We ran r2SCAN on Ca2Pt2Ga (space group Immm) and found that its lowest optical phonon at the zone centre (negative if imaginary) is 89.47 cm⁻¹, its electron-phonon coupling constant λ is 0.356 and its electrons' mean free path at 300 K is 9.181 nm.
We ran HSE06 on Sn5Si2C (space group P3m1, no. 156) (at 4 GPa) and found that its lowest optical phonon at the zone centre (negative if imaginary) is 30.49 cm⁻¹.